DFT results

Calculations on copper(II) aluminate spinel (ε_[001] = -0.5%, uniaxial) with GGA-PBEsol yield a density of states within about 0.4 eV of the Fermi energy of 0.484 states/eV per atom, a spin polarization near E_F of -69.48 %, a maximum local spin moment of 0.635 Bohr magnetons, an E(ε) − E(0) of 0.039 meV atom⁻¹ and a uniaxial stress (tension positive) of -0.327 GPa. Calculations on CoPt2In3 in P-3m1 with r²SCAN (remark: doubtful; without LO-TO splitting) yield a highest phonon wavenumber at q = 0 (without LO–TO splitting) of 162 cm-1.